Within HSE06, Pb<sub>2</sub>HgZn<sub>2</sub>Te<sub>5</sub> in R3m (cell parameters taken from Cd<sub>2</sub>HgZn<sub>2</sub>Te<sub>5</sub>) is found to have a calculated band gap E<sub>g</sub> of 0.54 eV.
Zr<sub>6</sub>NiBi<sub>2</sub> in P-62m was studied in r2SCAN+rVV10, where its calculated band gap E<sub>g</sub> equals 0.00 eV.
ZnTe in P63/mmc (started as NiAs type) was studied in M06-SX, where its calculated band gap E<sub>g</sub> equals 0.00 eV. Experimentally, ZnTe (F-43m) has a band gap of 2.2 eV (approximate).
Ag<sub>2</sub>ZnS<sub>2</sub> in P2<sub>1</sub>/c was studied in PBEsol, where its calculated band gap E<sub>g</sub> equals 0.38 eV.